formula & system & method & remark & mean electronic dielectric constant \\
\hline
Sr-doped polar orthorhombic HfO₂ (Pca2₁) with Sr on 9.38% of cation sites and charge-compensating vacancies on 4.69% of O sites & cell and ions relaxed to zero stress, single Hf₂₉Sr₃O₆₁ SQS cell & HSE06 & not checked against measurements; the polar phase is strongly distorted & 4.24 \\
P21/c ZrO₂ with 6.25% of the cations replaced by Al, charge-balanced by O vacancies at 1.56% site concentration & cell and ions relaxed to zero stress, single Zr₃₀Al₂O₆₃ SQS cell & HSE06 & not checked against measurements & 4.41 \\
tetragonal P42/nmc ZrO₂ with Sm substituting 18.8% of the cation sites and charge-compensating vacancies on 4.69% of the O sites & cell and ions relaxed to zero stress, single Zr₂₆Sm₆O₆₁ SQS cell & HSE06 & not checked against measurements; the tetragonal cell is distorted, and is tetragonal only on average; the cell is held, and may deform if free; nearer to cubic than to tetragonal & 4.55 \\
3.12 cat.% Y + 3.12 cat.% Gd co-doped tetragonal Hf₀.₅Zr₀.₅O₂ (P42/nmc) with compensating O vacancies on 1.56% of O sites & cell and ions relaxed to zero stress, single Hf₁₅Zr₁₅YGdO₆₃ SQS cell & r²SCAN+rVV10 & not checked against measurements & 4.89 \\
Ge-doped tetragonal Hf₀.₅Zr₀.₅O₂ (P42/nmc) with 6.25% of the cation sites substituted & epitaxially strained to the (001) plane of the polar phase at +2% biaxial strain, in its own lowest-energy orientation, single Hf₁₅Zr₁₅Ge₂O₆₄ SQS & r2SCAN & not checked against measurements; the tetragonal cell is distorted, and is tetragonal only on average & 4.68 \\
Mg-doped polar orthorhombic Hf₀.₅Zr₀.₅O₂ (Pca2₁) with Mg on 9.38% of cation sites and charge-compensating vacancies on 4.69% of O sites & cell and ions relaxed to zero stress, single Zr₁₅Hf₁₄Mg₃O₆₁ SQS cell & r²SCAN+rVV10 & not checked against measurements & 4.69 \\
tetragonal P42/nmc Hf₀.₅Zr₀.₅O₂ with Sc substituting 6.25% of the cation sites and charge-compensating vacancies on 1.56% of the O sites & epitaxially strained to the (111) plane of the polar phase at -2% biaxial strain, in its own lowest-energy orientation, single Hf₁₅Zr₁₅Sc₂O₆₃ SQS & PBEsol & not checked against measurements; the tetragonal cell is distorted, and is tetragonal only on average & 5.24 \\
Al,Ti-codoped polar orthorhombic (Pca2_1) Hf₀.₅Zr₀.₅O₂ with Al on 12.5% and Ti on 6.25% of the cation sites and compensating vacancies on 3.12% of the O sites & cell and ions relaxed to zero stress, single Hf₁₃Zr₁₃Al₄Ti₂O₆₂ SQS cell & HSE06 & not checked against measurements; the polar phase is strongly distorted; a more distorted form of the stress-free polar phase is lower & 4.34 \\